Formula; Symmetry; System; Functional; Lowest Γ-point phonon frequency excluding acoustic modes (imaginary reported as negative) [cm^-1]
Mg6TiO8; Fm-3m; +2% uniaxial strain along [001]; CAM-B3LYP; 176.6
Pt5Ag; P-62m; -; SevenNet-l3i5 (machine-learned potential); 61.55
IrBi2; C2/m; -; GGA-PBEsol; 56.18
C4H10F4GeS2; P21/c; -; HSE06+D3(BJ); 18.60
PdAu2Zn2; R-3m; -; PET-OMat-S (machine-learned potential); 86.11
Hf5MnRh4; P4/mmm; -; PET-OMat-S (machine-learned potential); 34.81
Ba2AsTaO6; Fm-3m; -; MACE-MPA-0 (machine-learned potential); -192.3
ZnZrO3; I4/mcm; -; MACE-MPA-0 (machine-learned potential); -283.4